First-principles data

MgTiTa2O8 (C2, no. 5), point defect v_O^{×} (next to 2 Ta and 1 Ti), 48-atom supercell by HSE06 hybrid DFT -> average nearest-neighbor outward relaxation at the defect site -0.020 angstrom, maximum change in position of a host atom 0.222 angstrom
SnSi7Ge8 (P3m1), neutral Sn-on-Si antisite (site 1 of 3), 32-atom cell by HSE06 hybrid DFT -> calculated maximum gap around the Fermi energy 0.640 eV, calculated HOMO-LUMO gap 0.640 eV